Computed values

Formula & System & Method & Remark & Result \\
\hline
polar orthorhombic Hf$_{0.5}$Zr$_{0.5}$O$_2$ (space group Pca2₁) & (001) film at 0% biaxial strain, one quasi-random Hf16Zr16O64 cell, lowest unconstrained path found for polarization reversal in 32 formula units & HSE06 on r²SCAN+rVV10 geometries & - & calculated E$_{gap}$ (at the transition state) 5.80 eV \\
clean silicon (100) with p(2×2) buckled dimers versus amorphous HfO$_2$ with OH groups at a density of 6.7 nm⁻² & initial uptake of GeH4 with no inhibitor, precursor at 10 Pa & transition-state theory on rev-vdW-DF2//r²SCAN+rVV10 (no better than guessing on published processes) & this method missed its lab check on sticking probabilities; first steps on ideal surfaces, not a film's selectivity; one patch of a glass that a learned potential made; the limits are for a further step that takes 1 s or no time; this approach missed its lab check on selectivity; uptake on bare Si may be too low & lower bound of the common logarithm of the bare Si to HfO$_2$ uptake-rate ratio at T = 400 °C 5.7; lower bound of the common logarithm of the bare Si to HfO$_2$ uptake-rate ratio at T = 500 °C 5.1; lower bound of the common logarithm of the bare Si to HfO$_2$ uptake-rate ratio at T = 600 °C 3.8; log10 uptake rate ratio (bare Si/HfO$_2$, 400 °C, upper bound) 10.5; log10 uptake rate ratio (bare Si/HfO$_2$, 500 °C, upper bound) 9.2; log10 uptake rate ratio (bare Si/HfO$_2$, 600 °C, upper bound) 7.4 \\
a-In–Ga–Zn–O with cation ratio In:Ga:Zn = 4:1:1 & O atom (neighbours Ga at 1.94 Å (which has 5 O), Zn at 2.05 Å (4 O), In at 2.21 Å (5 O), In at 2.23 Å (6 O); 2.57 Å from the defect) at an O vacancy (charge +2; the missing O was bonded to 3 In and 1 Zn; nearest metals Zn at 2.1 Å, In at 2.4 Å, In at 2.7 Å, In at 2.8 Å and Ga at 3.2 Å) & HSE06 on r²SCAN geometries & such values missed their lab check; a learned potential made the glass; includes a lasting rearrangement of the glass & oxygen-17 quadrupolar coupling C_Q 3.54 MHz; quadrupolar asymmetry 0.57 \\
isolated Re atom on a suspended pristine 1H-WS$_2$ monolayer & at the transition state for passing through & r²SCAN+rVV10 & - & atom-to-midplane distance of the sheet 0.61 Å; Bader effective charge of Re, positive for electron loss 0.64 e; Hirshfeld magnetic moment of Re 0.64 μ_B; M$_{tot}$ 1 μ_B; distance of closest approach between Re and S atoms 2.26 Å; distance of closest approach between Re and W atoms 2.46 Å \\
4H-SiC (P63mc) with Sn on 6.25% of the C sites (3.0×10²¹ cm⁻³) & periodic array of neutral dopants, site beside 4 Si (hexagonal), at the undoped r2SCAN lattice, site symmetry 3m, no spin-orbit coupling & TASK on r²SCAN geometries & not checked against measurements; another form is close in energy, and other methods may prefer it; the doped cell is a semimetal & calculated mean energy of the second-lowest Sn p level in the gap (above the valence band edge) 2.61 eV; calculated bottom of the second-lowest Sn p level in the gap (above the valence band edge) 2.49 eV; calculated top of the second-lowest Sn p level in the gap (above the valence band edge) 2.78 eV; filling of the second-lowest Sn p level in the gap 16 %; share on Sn of the second-lowest Sn p level in the gap 37 % \\
an O vacancy in a stack of orthorhombic Hf0.5Zr0.5O2 between TiN(111) electrodes & 3.6 Å from the electrode's outer plane at interface 2, in the orthorhombic Hf0.5Zr0.5O2, at a site bonded to 2 Hf + 1 Zr, 6.3×10¹³ per cm² & r²SCAN & one site in one model; not checked against measurements & E$_f$ at the electrode's E$_F$ (O$_2$ molecule reference) 6.42 eV; energy cost of moving oxygen from this site to an interstitial site deep in the electrode (negative when favourable) 7.57 eV; energy to transfer this site's O onto an already vacant N site of the electrode (negative if energetically favourable) 1.56 eV; segregation energy of this site's O to the nearer interface (negative = segregation favored) 0.59 eV \\
N on O's site in amorphous In-Ga-Zn oxide (In:Ga:Zn = 4:2:3) & at an O site originally bonded to Zn at 1.90 Å, In at 2.05 Å, In at 2.19 Å, Fermi level at the conduction band minimum, against ½N2 and ½O2 & HSE06 & a learned potential made the glass; not checked against measurements, and a related check on crystals missed; one site in one model; may include the glass's own relaxation & defect formation energy, q = +1 4.99 eV; defect formation energy, q = -1 3.91 eV \\
AlCl3* dissociation to AlCl2* and Cl* on the Al/Ni-terminated NiAl(110) surface at a preadsorbed Al coverage of 12.8 nm⁻² & 0.94 nm² of surface per periodic cell & harmonic transition-state theory on RPBE//rev-vdW-DF2 & the barrier may be too high, as the path starts above the reactants' lowest state; the surface itself rearranges; may be too fast, as any rise to the separated fragments isn't counted & log10 k$_f$(200 °C) in s⁻¹ 7.0; log10 k$_f$(300 °C) in s⁻¹ 8.1; log10 k$_f$(400 °C) in s⁻¹ 8.8; log10 of the probability of reaction per surface impingement from the gas at 300 °C -0.6 \\
CH$_3$N(CH$_2$)CH$_2$* dissociation to CH$_3$N(CH)CH$_2$* + H* at the (111) surface of nickel & - & rev-vdW-DF2 & not checked against measurements & ΔE$_r$ (each adsorbed species calculated separately) -0.11 eV \\
gas-phase reaction Ti(C5Me5)H(OMe)2 → Ti(C5Me5)(OMe) + MeOH & - & PBE0-D3(BJ) & not checked against measurements; the saddle lies below the separated products; the products need a change of spin & ΔH^‡(298 K), single step 219.8 kJ/mol; entropy of activation at 298 K and 1 bar (one step) 1 J/(mol K) \\
(110) surface of silicon with every outermost atom terminated by a single hydrogen atom & etch step (*Si)SiF3 + H2O(g) → *SiH + SiF3(OH)(g) (H2O breaking the last Si-Si back bond; once the site has reacted with 2 HF), 1.25 nm² cell & RPBE//r²SCAN+rVV10 & not checked against measurements & adsorption energy ΔE$_{ads}$ of the unreacted species (more negative = more strongly bound) 0.01 eV \\
NH$_2$/NH-terminated amorphous Si$_3$N$_4$ (4.3 NH$_2$/nm², 4.3 NH/nm²) & reaction N-H* + WF6 → N-WF5* + HF at a full inhibitor layer of acetic acid (bound by AcOH + NH2* → C2H3O2* + NH3; 4.3 per nm²), less one molecule per cell,, 1.16 nm² cell, gas at 10 Pa & transition-state theory on r²SCAN+rVV10 & not checked against measurements; its edge-sharing tetrahedra may be unusually reactive; one patch of a glass that a learned potential made; the slab has a lower form; with estimated vibrations & common logarithm of the net per-site reaction rate in s⁻¹ at 250 °C, competition from other reactions ignored -4.1; common logarithm of the net per-site reaction rate in s⁻¹ at 400 °C, competition from other reactions ignored -3.2; common logarithm of the net per-site reaction rate in s⁻¹ at 550 °C, competition from other reactions ignored -2.6 \\
gas-phase reaction WOCl4 + NH3 → WOCl3(NH2) + HCl & - & transition-state theory on r²SCAN-D4//PBE0-D3(BJ) & not checked against measurements; the barrier from the reactants' complex may be much higher & log10 of the pseudo-first-order rate constant in s⁻¹ at 100 Pa of co-reactant and 200 °C -3.2; log10 of the pseudo-first-order rate constant in s⁻¹ at 100 Pa of co-reactant and 300 °C -2.1; log10 of the pseudo-first-order rate constant in s⁻¹ at 100 Pa of co-reactant and 400 °C -1.4 \\
wz-GaN with a cation-site Sc concentration of 16.7% & (0001) film at 0% biaxial strain, one quasi-random Ga40Sc8N48 cell, lowest unconstrained path found for polarization reversal in 48 formula units & r²SCAN+rVV10 & not checked against measurements & barrier height for polarization switching 104.6 meV per formula unit \\
a-In–Ga–Zn–O with cation ratio In:Ga:Zn = 3:1:1 & In atom (bonded to 6 O at 2.08 to 2.35 Å), defect-free, quenched sample 4 & LAK on r²SCAN geometries & such values missed their lab check, which had only other elements; a learned potential made the glass; the sign means little, as η is near 1 & quadrupole coupling constant C_Q of ¹¹⁵In 185 MHz \\
clean tungsten (110) surface & reaction Mo(PhEt)2 → C16H19Mo* + H* (by C-H scission; Mo(PhEt)2 = bis(ethylbenzene)molybdenum) at a full inhibitor layer of trimethoxy(propyl)silane (bound by Si(nPr)(OMe)3 → SiC5H13O2* + CH2O* + ½ H2; 2.0 per nm²), 1.48 nm² cell, gas at 10 Pa & transition-state theory on rev-vdW-DF2//r²SCAN+rVV10 & not checked against measurements; the inhibitors move aside, over an unknown barrier; with estimated vibrations & E$_a$(from adsorbed state, 250 °C) in the Arrhenius rate law 2.03 eV; lg(k/s⁻¹) for the reaction starting from the adsorbed state, 250 °C -7.9; base-10 logarithm of the reverse rate coefficient in s⁻¹ at 250 °C 7.6; log10 of the probability of reaction per gas-surface collision at 250 °C -20.1 \\